Calculated properties

When Mg2GeO4 in Fd-3m (+1% biaxial strain in the (110) plane) is calculated with LDA, the electron effective mass is 0.31 m0.
When zinc-blende aluminium phosphide in F4̄3m (biaxially strained by -0.8% in the (001) plane) is calculated with PBE+D3(BJ), the electron effective mass is 0.32 m0.
When Sr₃HfZr₂O₉ in P4/mmm (uniaxial strain ∥ [001]: -1%) is calculated with rev-vdW-DF2, the electron effective mass is 0.49 m0.
When scandia in R3̄c is calculated with PBE, the electron effective mass is 1.72 m0.
When Ca₂TiZrO₆ in P4/mmm is calculated with r2SCAN, the electron effective mass is 0.64 m0.
When BeMg₃O₄ in P3m1 is calculated with PBEsol, the electron effective mass is 0.38 m0.
We ran vdW-DF on Li₂BiAsF₁₂ in P1̄ (remark: doubtful) and found that its electron effective mass is 2.09 m0.
We ran PW91 on BaCaHf₂O₆ in P4/mmm and found that its electron effective mass is 0.49 m0.
When Sn3Hf3N8 in Imm2 is calculated with PBEsol, the electron effective mass is 0.24 m0.
When Cd2ZnCl6 in P-3m1 (+4.5% uniaxial strain along [11-20], other dimensions held) is calculated with r2SCAN+D3(BJ), the electron effective mass is 0.39 m0.
When La2Zr2O7 in Fd-3m (-0.8% uniaxial strain along [001]) is calculated with PBEsol, the electron effective mass is 0.97 m0.
When a two-dimensional structure of ZnSnBr₆ is calculated with PBE+D3(BJ) (remark: doubtful), the electron effective mass is 1.72 m0.